Simulation summary

crystal, case, theory, remark, result
Mo(NH2)Cl2* → MoCl2* + NH2* on the Mo/N-terminated β-Mo2N(001) surface, -, r2SCAN+rVV10//rev-vdW-DF2, this method puts whole depositions too far uphill, "energy change of the surface reaction, each species adsorbed on its own 0.20 eV"
decomposition of surface-bound CHCHCHC to surface-bound CCHCHC and hydrogen adatom on Mo(110), -, RPBE//rev-vdW-DF2, not checked against measurements, "energy change of the surface reaction, each species adsorbed on its own -0.31 eV"
the reaction Ta((CH3)3CN)(N(CH3)2)3* → Ta(CH3C(CH2)(CH3)N)(N(CH3)2)3* + H* on Si-terminated TaSi2(10-12), -, RPBE//rev-vdW-DF2, this method puts whole depositions too far uphill, "energy change of the surface reaction, each species adsorbed on its own 0.14 eV"
"otherwise H-covered Si0.5Ge0.5(001)-2×1, strained to the lattice of Si (−2.0%)", "reaction Ge2H6(g) → GeH3* + GeH3* (dissociative adsorption) at the two atoms of one dimer (bare Ge and bare Ge), 2.36 nm² cell", HSE06-D3(BJ)//r2SCAN+rVV10, not checked against measurements; one random arrangement of the alloy; other bonds change too; the product isn't quite the equation's, reaction energy from separated reactants to product -0.95 eV
decomposition of surface-bound SiF(CH3)2 to surface-bound Si(CH3)2 and fluorine adatom on Ru(0001), -, RPBE//rev-vdW-DF2, not checked against measurements, "energy change of the surface reaction, each species adsorbed on its own 0.63 eV"
decomposition of surface-bound CH3O to surface-bound HCHO and hydrogen adatom on Pt(111), -, optB88-vdW//rev-vdW-DF2, not checked against measurements, "energy change of the surface reaction, each species adsorbed on its own -0.30 eV"
the reaction SiCl2N(CH3)2* → N(CH3)2* + SiCl2* on Si-terminated PtSi(011) (axes b < a < c), -, optB88-vdW//rev-vdW-DF2, not checked against measurements, "energy change of the surface reaction, each species adsorbed on its own 0.08 eV"
the reaction chain-C6* → CCCC* + C2* on Si-terminated MnP-type RhSi(011) (axes b < a < c), chain-C6: a chain of bare carbon atoms, optB88-vdW//rev-vdW-DF2, not checked against measurements, "energy change of the surface reaction, each species adsorbed on its own 0.53 eV"
amorphous SiBCN with 8% H (modelled as Si28B24N54C8H10), "reaction Si-C + NH3 → Si-NH2 + H-C of one molecule with one Si-C bond, at one 1.82 Å bond picked as typical, with the attacked Si bonded to 3 N and 1 C, and the leaving C to 2 B and 2 Si at angles of 104°, 111° and 119° to the bond", PBE0-D3(BJ) on r2SCAN+rVV10 geometries, the same calculation in r2SCAN+rVV10 missed its lab check on reaction energies; the glass is a bond-switching model; other bonds change too; this glass's gap and easiest reactions may be those of defects, overall reaction energy from the free gas molecule and guest-free glass to the product (negative if downhill) 6.10 eV
decomposition step of surface-bound cyclic C(CH2CH3)(SiCl3)CHCHCHCH to cyclic C(CH2CH3)(SiCl2)CHCHCHCH plus adsorbed Cl on Ni/Si-terminated NiSi(111), -, RPBE//rev-vdW-DF2, not checked against measurements, "energy change of the surface reaction, each species adsorbed on its own -1.24 eV"
reaction Ti(N(CH3)2)2Cl* → Ti(N(CH3)2)2* + Cl* on Al-terminated Al3Ti(110), -, rev-vdW-DF2, this method puts whole depositions too far uphill, "energy change of the surface reaction, each species adsorbed on its own 0.43 eV"
iodine transfer from adsorbed HfI2 to the Si-terminated HfSi(210) surface (b < c < a setting) to form adsorbed HfI, -, r2SCAN+rVV10//rev-vdW-DF2, this method puts whole depositions too far uphill, "energy change of the surface reaction, each species adsorbed on its own 1.16 eV"
decomposition of surface-bound Rh(CH2CHCH2)3 to surface-bound Rh(CH2CHCH2)2(CH2CHCH) and hydrogen adatom on Rh(111), -, rev-vdW-DF2, this method puts whole depositions too far uphill, "energy change of the surface reaction, each species adsorbed on its own -2.36 eV"
decomposition of surface-bound CHCHO to surface-bound CHCO and hydrogen adatom on W(110), -, rev-vdW-DF2, not checked against measurements, "energy change of the surface reaction, each species adsorbed on its own -0.58 eV"
OH-terminated amorphous Al2O3 (7.2 OH nm⁻²), "reaction FC6H4NH2* → FC6H4NH2 at a full inhibitor layer of FC6H4NH2 (bound by FC6H4NH2 + OH* → C6H5NF* + H2O; 3.6 per nm²), supercell area of 1.11 nm²", ωB97M-V//r2SCAN+rVV10, r2SCAN+rVV10 missed its lab check on layers' densities and losses; one patch of a glass that a learned potential made; the slab has a lower form, reaction energy with products at infinite separation 1.55 eV
"dried a-SiO2 with strained, exposed Si sites and 1.4 free OH/nm²", "reaction [C4H9S]* + Hf(NMe2)4 → NMe2* + [C4H9S]Hf(NMe2)3 (Hf(NMe2)4 = tetrakis(dimethylamido)hafnium) at a full inhibitor layer of butanethiol (bound by BuSH → C4H9S* + H*; 0.7 per nm²), supercell area of 1.45 nm²", HSE06-D3(BJ)//r2SCAN+rVV10, not checked against measurements; one patch of a glass that a learned potential made; the slab has a lower form, adsorbed-product state energy with respect to the isolated reactants -1.12 eV
the reaction Ni(Cp)* + O* → Ni(cyclo[CCHCHCHCH])* + OH* on Ni(111), -, rev-vdW-DF2, this method puts whole depositions too far uphill, "energy change of the surface reaction, each species adsorbed on its own 0.24 eV"
SiN* dissociation to N* and Si* on δ-Ni2Si(100) with Ni termination (indexed with b < a < c), -, optB88-vdW//rev-vdW-DF2, not checked against measurements; the surface itself rearranges, "energy change of the surface reaction, each species adsorbed on its own 0.43 eV"
anatase TiO2(001) without adsorbates, "etch step F2(g) → F (on 1 O and 2 Ti) + F (on 1 Ti) (F2 breaking its F-F bond), cell area 1.28 nm²", rev-vdW-DF2//r2SCAN+rVV10, not checked against measurements, reaction energy relative to the separated reactants -3.28 eV
"loss of one Cl atom from adsorbed SiClCH2CHCH2 to the surface, forming SiCH2CHCH2* and Cl*, on Si-terminated CoSi2(111)", -, r2SCAN+rVV10//rev-vdW-DF2, not checked against measurements, "energy change of the surface reaction, each species adsorbed on its own 0.08 eV"
dissociation of adsorbed SiFN(CH3)2 into adsorbed N(CH3)2 and SiF on Si-terminated hexagonal MoSi2(10-11), -, rev-vdW-DF2, not checked against measurements, "energy change of the surface reaction, each species adsorbed on its own 0.09 eV"
elementary step H2* + Cl* → HCl* + H* on Mo3Si(110) with Si termination, -, r2SCAN+rVV10//rev-vdW-DF2, not checked against measurements, "energy change of the surface reaction, each species adsorbed on its own 1.06 eV"
*CH3CH(CH3)NH2 → *CH3CH(CH3)NH + *H on theta-CuAl2(001) (Al-terminated), -, r2SCAN+rVV10//rev-vdW-DF2, not checked against measurements, "energy change of the surface reaction, each species adsorbed on its own -0.49 eV"
reaction TiBr4* + SiI3* → TiBr3* + SiBrI3* on Si-terminated TiSi(210) (axes b < c < a), -, RPBE//rev-vdW-DF2, this method puts whole depositions too far uphill; an adsorbate has partly split, "energy change of the surface reaction, each species adsorbed on its own 0.00 eV"
surface reaction TiNI3(ads) → TiI3(ads) + N(ads) on TiN(100) with mixed N/Ti termination, -, optB88-vdW//rev-vdW-DF2, this method puts whole depositions too far uphill, "energy change of the surface reaction, each species adsorbed on its own 2.59 eV"
AlF3/α-AlF3(01-12) with one AlF3 unit added, "ligand transfer F* + BCl3 → Cl* + BFCl2, which hands Cl to the added Al atom (originally bonded to 5 F; already with 2 Cl in place of as many F), cell area 1.92 nm²", rev-vdW-DF2//r2SCAN+rVV10, not checked against measurements; other bonds change too, "ΔE_rxn (separated reactants → adsorbed products, before desorption) 0.14 eV"
amorphous HfO2 with 6.7 OH per nm², "reaction [C2H3O2]* + Ru(tmm)(CO)3 → [C2H3O2]Ru(tmm)(CO)2* + CO (Ru(tmm)(CO)3 = tricarbonyl(trimethylenemethane)ruthenium) at a full inhibitor layer of acetic acid (bound by AcOH + OH* → C2H3O2* + H2O; 6.7 per nm²), 1.19 nm² cell", r2SCAN+rVV10, not checked against measurements; one patch of a glass that a learned potential made, adsorbed-product state energy with respect to the isolated reactants 0.59 eV; energy of the separated products relative to the separated reactants 0.83 eV
clean Si(001)-2×1 whose outermost atomic layer is As, "reaction Sb (adatom) + As (top layer) → Sb (top layer) + As (adatom) (an adatom's exchange into the top layer), surface supercell of 2.36 nm²", r2SCAN+rVV10, not checked against measurements, E_rxn 1.26 eV; reaction energy to the product at the most stable site found 0.38 eV
amorphous-phase Si2N2O, "reaction Si-O + H2 → Si-H + H-O of one molecule with one Si-O bond, attack at the Si of one SiO1N3 unit, 1.65 Å bond taken as typical, leaving O shared by 2 Si with a bridging angle of 115°", rev-vdW-DF2 on r2SCAN+rVV10 geometries, the same calculation in r2SCAN+rVV10 missed its lab check on reaction energies; a learned potential made the glass; other bonds change too, overall reaction energy from the free gas molecule and guest-free glass to the product (negative if downhill) 2.12 eV
"Co native oxide surface model: wurtzite CoO(0001), 5.7 OH/nm², all bridging", "reaction O-H* + Mo(NMe2)4 → O-Mo(NMe2)3* + HNMe2 (Mo(NMe2)4 = tetrakis(dimethylamido)molybdenum), supercell area of 1.40 nm²", optB88-vdW//r2SCAN+rVV10, not checked against measurements; this method nearly closes the oxide's gap, adsorbed-product state energy with respect to the isolated reactants -2.37 eV; energy of the separated products relative to the separated reactants -1.63 eV; desorption energy of the gaseous by-product 0.75 eV
elementary step AlH3* → AlH2* + H* at the Al/Ni-terminated (110) surface of NiAl, -, r2SCAN+rVV10//rev-vdW-DF2, this method puts whole depositions too far uphill, "energy change of the surface reaction, each species adsorbed on its own -0.30 eV"
the reaction WBr5* + SiH3* → WBr4* + SiH3Br* on Si-terminated tetragonal WSi2(112), -, RPBE//rev-vdW-DF2, this method puts whole depositions too far uphill; the surface itself rearranges, "energy change of the surface reaction, each species adsorbed on its own 0.72 eV"